MnFe₂Co in Imm2, no. 44 by DFT (PBE) → length of lattice vector a 2.816 Å, unit-cell edge length b 4.029 Å, c 8.038 Å, crystallographic density Dx 8.214 g/cc, average nearest-neighbor distance 2.451 Å, minimum nearest-neighbour distance 2.448 Å
CoNiSi₄ in R3̄m, no. 166, neutral V(Co), 24 atoms per supercell by DFT (PBE) → mean outward relaxation of the nearest neighbours around the defect -0.051 Å, maximum host-atom displacement 0.140 Å
BaFe₂OS₂ (100) surface in Pmmn, no. 59, 5.8 Å thick by DFT (PBEsol) → net magnetic moment μ 1.1 μB/atom
BiCuSeO (100) surface in P4/nmm, no. 129, 4.0 Å thick by DFT (PBE) → electron affinity χ 3.5 eV
BiSbSe₂Te in R3m, no. 160, 2D form, number of layers: 1 by r2SCAN+D3(BJ) → VBM depth below vacuum 5.8 eV
GaAlAs₂ in P3m1, no. 156, Sn(Al) (site 2 of 2), 1 of 8 replaced by DFT (PBEsol) → length of lattice vector a 4.038 Å, c 13.18 Å, mean dopant-site bond length (CN = 4) 2.636 Å, volume change per atom 2.053 %
Ta2N in P-3m1, (10-10) surface, 8.1 Å film by DFT (LDA) → calculated Eg 0.0 eV [measured: bulk Ta2N (hexagonal, P63/mmc): band gap 0 eV (metallic, no gap)]
NiSi (010) surface in Pmmn, no. 59, 14.7 Å thick by DFT (PBE) → E_vac − EF 4.8 eV [measured: NiSi (Pnma): work function 4.7 eV]